Crystal	Case	Method	Remark	Result
the reaction Al(CH3)Cl* → AlCl* + CH3* on Rh(100)	-	r2SCAN+rVV10//rev-vdW-DF2	the same calculation in rev-vdW-DF2 missed its lab check; the saddle is mainly another motion than the bond's breaking	intrinsic activation energy of the surface step, from the adsorbed reactant 0.18 eV
reaction (CH3)2NNH2* → N(CH3)2* + NH2* on Ru(0001) precovered with 1.9 (MeCp) per nm²	1.59 nm² surface supercell	RPBE//rev-vdW-DF2	the reactant is unbound in this method, so this means little	intrinsic activation energy of the surface step, from the adsorbed reactant 0.34 eV
elementary step CHC(O)CCHO* + * → CC(O)CCHO* + H* on Ir(100)	-	RPBE//rev-vdW-DF2	-	intrinsic activation energy of the surface step, from the adsorbed reactant 1.10 eV
HBr* → Br* + H* on Si-terminated tetragonal MoSi2(112) with 6.5 Br/nm² precoverage	1.24 nm² surface supercell	optB88-vdW//rev-vdW-DF2	the same calculation in rev-vdW-DF2 missed its lab check on clean surfaces' barriers; the surface itself rearranges; the layer has a lower arrangement that the search missed	intrinsic activation energy of the surface step, from the adsorbed reactant 0.46 eV
the reaction Pt(cod)* → Pt* + cod* on Pt(111)	cod: 1,5-cyclooctadiene	r2SCAN+rVV10//rev-vdW-DF2	the same calculation in rev-vdW-DF2 missed its lab check; a much lower path may exist; DFT didn't follow the whole path	intrinsic activation energy of the surface step, from the adsorbed reactant 2.09 eV
chd* → cyclo[CH2CHCHCHCHCH]* + H* on Mo(110) with 3.6 PF3 nm⁻² preadsorbed	1.12 nm² cell, chd: 1,3-cyclohexadiene	rev-vdW-DF2	this method missed its lab check on clean surfaces' barriers	intrinsic activation energy of the surface step, from the adsorbed reactant 0.20 eV; difference in gas-referenced transition-state energy between the covered and clean surfaces (covered − clean) -0.05 eV
reaction AlCl3* → AlCl2* + Cl* on Al-terminated RuAl(100) precovered with 11.2 CO per nm²	1.07 nm² surface supercell	r2SCAN+rVV10//rev-vdW-DF2	the same calculation in rev-vdW-DF2 missed its lab check on clean surfaces' barriers; it may split as it lands; the saddle has no imaginary mode on a rigid slab; the layer rearranges into a higher form than its reference, and a lower one may exist	intrinsic activation energy of the surface step, from the adsorbed reactant 1.15 eV
surface step Al(CH3)2Cl(ads) → Al(CH3)Cl(ads) + CH3(ads) on Al/Ni-terminated NiAl(110) with a preadsorbed acac coverage of 2.4 nm⁻²	1.64 nm² cell, acac: acetylacetonate	RPBE//rev-vdW-DF2	the saddle has no imaginary mode on a rigid slab; the reactant is unbound in this method, so this means little	intrinsic activation energy of the surface step, from the adsorbed reactant 0.69 eV
the reaction Ir(C2H4)* → Ir* + C2H4* on Al/Ir-terminated IrAl(110) precovered with 5.9 AlCl per nm²	1.02 nm² cell	optB88-vdW//rev-vdW-DF2	the same calculation in rev-vdW-DF2 missed its lab check on clean surfaces' barriers; the layer rearranges into a higher form than its reference, and a lower one may exist; only an estimate, as no saddle converged	intrinsic activation energy of the surface step, from the adsorbed reactant 2.06 eV
PH2* → PH* + H* step on the (101) face of Al/Cu-terminated θ-CuAl2	-	optB88-vdW//rev-vdW-DF2	the same calculation in rev-vdW-DF2 missed its lab check	intrinsic activation energy of the surface step, from the adsorbed reactant 0.77 eV
the reaction SiFCH3* → CH3* + SiF* on Si-terminated Mo5Si3(110)	-	RPBE//rev-vdW-DF2	-	intrinsic activation energy of the surface step, from the adsorbed reactant 1.63 eV
Al(CH3)3F* → Al(CH3)3* + F* on D0₂₃-ZrAl3(110), Al-terminated	-	rev-vdW-DF2	this method missed its lab check	intrinsic activation energy of the surface step, from the adsorbed reactant 1.01 eV